crystal & case & theory & remark & quadrupole coupling C_Q of ¹⁷O [MHz] & field-gradient asymmetry η \\
\hline
amorphous InGaZnO₄ quenched at 270 K/ps & O atom (bonded to 2 In and 2 Zn; 3.75 Å from the defect) at an O vacancy (charge +2; the missing O was bonded to 2 In and 2 Zn; nearest metals Zn at 1.6 Å, Zn at 1.9 Å, In at 2.5 Å, In at 2.6 Å and Ga at 3.0 Å) & r2SCAN meta-GGA & such values missed their lab check; a learned potential made the glass; includes a lasting rearrangement of the glass & 3.56 & 0.83 \\